Calculated properties

H₁₄N₄O₁₄Zn₅ (space group C2/m); r²SCAN+rVV10; enthalpy of formation: -0.98 eV per atom
CaCo₄Hf₄PtSb₆Ti (space group P3m1); r2SCAN; enthalpy of formation: -0.78 eV per atom
Cs₂Te₃ (space group Cmc2₁); HSE06; enthalpy of formation: -0.86 eV per atom
AsCdInTe (space group R3m); r2SCAN; enthalpy of formation: -0.44 eV per atom
AsBiInLa (space group P2₁/m); r²SCAN+rVV10; enthalpy of formation: -0.82 eV per atom
GaPt₂ (space group Fm3̄m); r2SCAN; enthalpy of formation: -0.57 eV per atom
orthorhombic perovskite GaHoO₃; r2SCAN; enthalpy of formation: -3.02 eV per atom
Be₁₃LiLuPt₃ (space group P3m1); r2SCAN; enthalpy of formation: -0.47 eV per atom
Ho₆O₁₂Re (space group P2₁/c); r2SCAN; enthalpy of formation: -3.49 eV per atom
CCr₂Os₇ (space group P6̄m2); r2SCAN; enthalpy of formation: 0.05 eV per atom
Ag₄AsITe₄ (space group I4̄), without spin polarization; r2SCAN; enthalpy of formation: -0.08 eV per atom
Mg₂N₄Sc₃ (space group R3̄m); r2SCAN; enthalpy of formation: -1.66 eV per atom
B₉Cd₂N₉ (space group P2/m); r2SCAN; enthalpy of formation: -1.21 eV per atom
PbTe2 (space group I4/mcm); r²SCAN+rVV10; enthalpy of formation: -0.28 eV per atom
In₂Ni₂Ti (space group P3̄m1); r2SCAN; enthalpy of formation: -0.28 eV per atom
Be₂S₄Si (space group P4̄2m); r²SCAN+rVV10; enthalpy of formation: -1.01 eV per atom
Cd₄Ge₂Te₇Zn (space group P3m1); r2SCAN; enthalpy of formation: -0.37 eV per atom
h-N₃W₂; r²SCAN+rVV10; enthalpy of formation: -0.24 eV per atom
SiTc₅Y (space group Amm2); r2SCAN; enthalpy of formation: -0.17 eV per atom
CsIrPtTe₃ (space group C2/m); r2SCAN; enthalpy of formation: -0.50 eV per atom
Al₆AsGe₂Rb₂Sb₃ (space group Pm); HSE06; enthalpy of formation: -0.27 eV per atom
Fe₃NiP₁₂Sr (space group R3̄); r2SCAN; enthalpy of formation: -0.53 eV per atom
CrH₂O₄V (space group P2₁/c); r²SCAN+rVV10; enthalpy of formation: -2.04 eV per atom
thoreaulite (O₆SnTa₂); r²SCAN+rVV10; enthalpy of formation: -2.80 eV per atom